Computed values

Q: What does ωB97M-V//ωB97X-D3(BJ) give for the reaction HOI⁺(g) → IO⁺(g) + H(g) (remark: not checked against measurements)?
A: The dissociation energy at 0 K is 4.29 eV.

Task: estimate the ωB97M-V//ωB97X-D3(BJ) result for the gas-phase dissociation ScCp3⁻ → ScCp2⁻ + Cp (remark: not checked against measurements; a ground state's spin is unsure).
Answer: dissociation energy at 0 K 3.80 eV

Task: estimate the ωB97M-V//ωB97X-D3(BJ) result for the gas-phase dissociation SnCl3(OAc)⁻ → SnCl2(OAc)⁻ (rearranged) + Cl (remark: not checked against measurements).
Answer: dissociation energy at 0 K 1.97 eV

Task: estimate the ωB97M-V//ωB97X-D3(BJ) result for the gas-phase dissociation CH2=CHCN⁻ → CH2CCN⁻ + H (parent molecule: acrylonitrile) (remark: not checked against measurements; more diffuse functions might bind the anion more; the ion is at best metastable; a dipole-bound anion wouldn't show in this basis).
Answer: dissociation energy at 0 K 2.48 eV

Task: estimate the ωB97M-V//ωB97X-D3(BJ) result for the unimolecular gas-phase decomposition of the rearranged RuHCl3 monocation to RuHCl2 + Cl⁺ (remark: not checked against measurements; a ground state's spin is unsure).
Answer: dissociation energy at 0 K 6.05 eV

Q: What does ωB97M-V//ωB97X-D3(BJ) give for the gas-phase dissociation GaH(AsH3)⁻ → Ga(AsH3)⁻ + H (remark: not checked against measurements)?
A: The dissociation energy at 0 K is 2.69 eV.

Q: What does ωB97M-V//ωB97X-D3(BJ) give for the gas-phase reaction CBrI⁻ → CBr⁻ + I (remark: not checked against measurements)?
A: The dissociation energy at 0 K is 2.52 eV.

Q: What does ωB97M-V//ωB97X-D3(BJ) give for loss of O⁻ from gaseous InOI⁻ to give InI (remark: not checked against measurements)?
A: The dissociation energy at 0 K is 2.91 eV.

Q: What does ωB97M-V//ωB97X-D3(BJ) give for the gas-phase unimolecular decomposition of the CrO2 cation to CrO + O⁺ (remark: not checked against measurements; unsure, as CCSD(T) disagrees; the double hybrid and the other functionals disagree)?
A: The dissociation energy at 0 K is 8.97 eV.

Task: estimate the ωB97M-V//ωB97X-D3(BJ) result for the gas-phase dissociation GeMe2(NH2)⁺ → GeMe(NH2) + CH3⁺ (remark: not checked against measurements).
Answer: dissociation energy at 0 K 5.25 eV

Q: What does ωB97M-V//ωB97X-D3(BJ) give for the gas-phase dissociation Si(OMe)3(O2CH)⁻ → Si(OMe)3 + O2CH⁻ (remark: not checked against measurements; the ion is at best metastable)?
A: The dissociation energy at 0 K is 1.75 eV.

Q: What does ωB97M-V//ωB97X-D3(BJ) give for the gas-phase dissociation GeMe(CF3)⁻ → Ge(CF3) + CH3⁻ (remark: not checked against measurements)?
A: The dissociation energy at 0 K is 4.13 eV.

Task: estimate the ωB97M-V//ωB97X-D3(BJ) result for the reaction AlH2F⁺(g) → AlH2⁺(g) + F(g) (remark: not checked against measurements).
Answer: dissociation energy at 0 K 2.76 eV

Q: What does ωB97M-V//ωB97X-D3(BJ) give for the gas-phase dissociation RhMeCl⁻ → RhMe + Cl⁻ (remark: not checked against measurements; a ground state's spin is unsure)?
A: The dissociation energy at 0 K is 1.90 eV.

Q: What does ωB97M-V//ωB97X-D3(BJ) give for the gas-phase dissociation GeH3(OtBu)⁻ → GeH3 + OtBu⁻ (remark: not checked against measurements; the ion is at best metastable)?
A: The dissociation energy at 0 K is 1.26 eV.

Task: estimate the ωB97M-V//ωB97X-D3(BJ) result for the gas-phase dissociation pyridazine⁺ → C4H3N2 (SMILES [c]1ccnnc1) + H⁺ (remark: not checked against measurements).
Answer: dissociation energy at 0 K 9.66 eV

Task: estimate the ωB97M-V//ωB97X-D3(BJ) result for the gas-phase unimolecular decomposition of the SeHCl cation to SeH + Cl⁺ (remark: not checked against measurements).
Answer: dissociation energy at 0 K 6.04 eV

Q: What does ωB97M-V//ωB97X-D3(BJ) give for loss of H⁻ from gaseous SiH3Cl⁻ to give SiH2Cl (remark: not checked against measurements; the ion is at best metastable)?
A: The dissociation energy at 0 K is 2.80 eV.

Q: What does ωB97M-V//ωB97X-D3(BJ) give for the gas-phase dissociation Zn(CH2SiMe3)Cl⁻ → Zn(CH2SiMe3)⁻ + Cl (remark: not checked against measurements)?
A: The dissociation energy at 0 K is 3.97 eV.

Task: estimate the ωB97M-V//ωB97X-D3(BJ) result for the unimolecular gas-phase decomposition of the rearranged CF2I2 monocation to CF2I + I⁺ (remark: not checked against measurements).
Answer: dissociation energy at 0 K 2.76 eV

Q: What does ωB97M-V//ωB97X-D3(BJ) give for the gas-phase dissociation C2F5CN⁻ (much stretched) → CF3CFCN⁻ + F (parent molecule: pentafluoropropionitrile) (remark: not checked against measurements)?
A: The dissociation energy at 0 K is 2.30 eV.

Q: What does ωB97M-V//ωB97X-D3(BJ) give for the gas-phase dissociation (SiMe2OMe)2O⁻ (in loosely held pieces) → CH3Si(O)(CH3)OCH3⁻ + SiMe2(OMe) (parent molecule: 1,3-dimethoxytetramethyldisiloxane) (remark: not checked against measurements; the ion is at best metastable)?
A: The dissociation energy at 0 K is 2.61 eV.

Task: estimate the ωB97M-V//ωB97X-D3(BJ) result for the gas-phase dissociation Ga(vinyl)3⁺ → Ga(vinyl)2⁺ + C2H3 (remark: not checked against measurements).
Answer: dissociation energy at 0 K 0.92 eV

Q: What does ωB97M-V//ωB97X-D3(BJ) give for loss of O⁻ from gaseous OsOF2⁻ to give OsF2 (remark: not checked against measurements)?
A: The dissociation energy at 0 K is 6.28 eV.